Simulation summary

Task: estimate the r2SCAN+SOC result for ZnSiBi2 [I-42d].
Answer: computed electronic band gap 0.0 eV

Task: estimate the HISS result for PtSi$_2$Sr [R$\bar{3}$m].
Answer: computed electronic band gap 0.0 eV

Task: estimate the DFT-r2SCAN result for Ag$_2$CdO$_4$Pb [I$\bar{4}$2m].
Answer: computed electronic band gap 0.0 eV

Q: What does r2SCAN+D4 give for Cd2Zn2S3Te [R3m] (-3% biaxial strain in the (0001) plane, other dimensions held)?
A: The computed electronic band gap is 0.0 eV.